Ga impurity on the Si site at the Ag(111)/Si(111) interface, 1.95×10¹⁴ cm⁻²
functional: DFT-HSE06
remark: another sort of site lies lower; an idealized interface; the same calculation in r2SCAN failed its lab check
site energy w.r.t. the main interface site (substitutional, bulk-like Si): 0.67 eV
energy difference ΔE (substitutional site in the 3rd Si atomic plane minus main interfacial site): 0.42 eV
relative energy when substituting for Si in the first Si atomic layer (main interface site = 0): 0.00 eV
relative energy when substituting for Ag in the first Ag atomic layer (main interface site = 0): -0.71 eV